Computed values

According to r²SCAN+rVV10, tetragonal SrTiO<sub>3</sub>(001) in a reconstructed, hydroxylated SrO-terminated form with OH shared between two Sr and lattice OH, after Cl substitution of 1.7 OH nm⁻² (lateral cell area of 1.21 nm²) (remark: from a provisional projection) has an arithmetic mean of the Cl-Sr ICOHP over added Cl atoms bonded to 2 Sr of -0.98 eV and an ICOBI_avg (Cl–Sr) for added Cl with 2 Cl–Sr bonds of 0.15.